Calculated properties

compound  symmetry  system  method  formation energy from competing phases (BEEF-vdW) [meV atom⁻¹]
Zn$_{3}$ScN$_{3}$  P6$_{3}$/mmc, no. 194  compare: mixture  BEEF-vdW against the same mixture relaxed again  0.0